Calculated properties

Q: What does r²SCAN+rVV10 give for TaOF3 (#63)?
A: The exfoliation energy is 27.9 meV/Å².

Task: estimate the r²SCAN+D4 result for ZrGeTe4 (#36).
Answer: exfoliation energy 18.1 meV/Å², depth of a free layer's highest filled level below the vacuum's 4.96 eV, net moment of a free layer 0 μB per nm², calculated excess of a free layer's least direct gap over its band gap 0.00 eV and calculated excess of a free layer's band gap over the crystal's 0.46 eV